[r2SCAN] VMoN2 (space group P63/mmc): bulk modulus = 293 GPa
[DD-r²SCANH with spin-orbit coupling] SrZrO3 (space group Pnma): offset of the lowest direct gap above the band gap computed with DD-r²SCANH = 0.03 eV
[r2SCAN] NbCoOs (space group Imma): highest magnetic moment on any atom = 1.65 μB, saturation magnetisation μ_0M_s = 0.46 T, absolute value of the spin polarization at EF = 7 %, lowest energy among non-FM spin configurations, referenced to FM = 40.9 meV per magnetic atom
[HSE06] dimolybdenum trioxide (Mo2O3) (space group R-3c): highest magnetic moment on any atom = 1.07 μB, saturation magnetisation μ_0M_s = 0.00 T